First-principles data

When a P substitutional on S in α-nickel monosulfide [P6_3/mmc, hexagonal] (8.33% P doping, -1.5% biaxial strain in the (0001) plane) is calculated with PBEsol, the a is 3.355 angstrom, the unit-cell parameter c is 5.148 angstrom, the ⟨dNN⟩ (dopant site, 6-fold coordination) is 2.265 angstrom and the relative change in volume per atom is -0.131 %.

We ran r2SCAN on a neutral In vacancy defect in Zr6InAl [Pm-3, cubic] (32 atoms/cell) and found that its density of states within about 0.4 eV of the Fermi energy is 1.105 states/eV per atom.